1. L12 ZrPt3 (space group No. 221), H_{i}: r²SCAN H binding energy (one added atom) -1.35 eV, ΔV on adding one H atom 4.2 Å³, change in total magnetic moment of the cell on adding one H atom 0.00 μB